Calculated properties

Pb₂SnSSe₂ (space group Imm2) by r²SCAN (remark: doubtful: the gap is so narrow that the bands may be inverted) => mean electron mass 0.11 m_e
Cd₄MgZnS₆ (space group P1) by TM => mean electron mass 0.17 m_e